DFT results

Crystal	Space group	Case	Method	Result	observed
hexagonal TiVIr₆	No. 187	-	HSE06	atomic volume 14 Å3/atom	-
tetragonal Ru₂Ir₉Co	No. 123	ε_biax = -1% in the (100) plane	optPBE-vdW	DOS within ~0.4 eV of EF 0.984 states/eV per atom; spin polarisation of the electronic states near the Fermi level -0.12 %	-
tetragonal TiGeSe	No. 129	[100] axis strained uniaxially by +1%	r2SCAN	atomic volume 17 Å3/atom	-
Zr3Ni4Sb2As2	I-42m	-	MACE-MPA-0 (machine-learned potential)	elastic stiffness constant C44 50.22 GPa; polycrystalline Poisson's ratio ν (Hill average) 0.304; longitudinal sound speed in the polycrystalline material 5.182 km/s; polycrystalline transverse sound velocity 2.750 km/s; Debye characteristic temperature from elastic data 343.6 K	-
cubic Co (cobalt)	No. 223	-	r²SCAN-L	magnetic moment per atom 1.7 μB/atom	Co (hexagonal, P63/mmc): saturation moment per atom = 1.715 μB (near 0 K)
rhombohedral In₄Te₂SeS	No. 160	-	rVV10	elastic stiffness constant C44 10.64 GPa; polycrystalline Poisson's ratio ν (Hill average) 0.292	-
ZnN6	C2	-3% biaxial strain in the (001) plane	PBEsol	atomic volume 13 Å3/atom	-
monoclinic CdSbSe₂Cl	No. 12	-	MACE-MPA-0 (machine-learned potential)	atomic volume 29 Å3/atom	-
rhombohedral In₂O₆BrCl	No. 160	-	HSE06	bulk modulus B 11 GPa	-
tetragonal Pr₂Fe₂O₃Se₂	No. 139	ε_biax = -3% in the (001) plane	HISS	magnetic moment per atom 1.3 μB/atom	-
Mg2MnIBr5	Cm	spins alternating (110) planes	rVV10	atomic volume 28 Å3/atom	-
orthorhombic K₂MnFeF₇	No. 74	-	PBE+U	enthalpy of formation -3.0 eV/atom	-